{"formula": "OSG (SiCOH) with one methyl group per Si atom (modeled as Si22C22O33H66)", "case": "one CO2 molecule, min.-energy site, 1 cell, d(center–nearest atom) = 2.37 Å in pristine glass, min. contact d(O···H) = 2.54 Å", "xc": "PBE0-D3(BJ) on r2SCAN+rVV10 geometries", "remark": "not checked against measurements; the glass is a bond-switching model", "binding energy of the dissolved species in the host (free gas as zero, negative if bound) [eV]": -0.27}
{"formula": "osmium (Os)", "sg": "P63/mmc, No. 194", "case": "H at a vacancy trap site, vacancy creation plus H insertion from a H2 gas reservoir, H–Os coordination number 3", "xc": "r²SCAN", "remark": "not checked against measurements", "dissolution energy neglecting zero-point vibrations [eV]": 3.31, "solution energy E_sol including zero-point energy [eV]": 3.35}
{"formula": "methylated silica glass (SiCOH) with three Si atoms per methyl group (simulation cell Si30C10O55H30)", "case": "one Ne atom, min.-energy site, 1 cell, d(center–nearest atom) = 2.94 Å in pristine glass, min. contact d(Ne···H) = 2.95 Å", "xc": "PBE0-D3(BJ) on r2SCAN+rVV10 geometries", "remark": "not checked against measurements; the glass is a bond-switching model", "binding energy of the dissolved species in the host (free gas as zero, negative if bound) [eV]": -0.07}
{"formula": "tungsten disilicide (WSi2)", "sg": "I4/mmm, No. 139", "case": "Pt replacing W, Δμ_i ≤ 0 and vacancy E_f ≥ 0 as the only bounds on the rich limits, no limits from other compounds", "xc": "optB86b-vdW on r2SCAN geometries", "remark": "not checked against measurements; may not be converged with the cell's size", "E_sol(Pt), W-rich, μ_Pt = E_bulk(Pt) [eV]": 1.85, "E_sol(Pt), Si-rich, μ_Pt = E_bulk(Pt) [eV]": 0.93}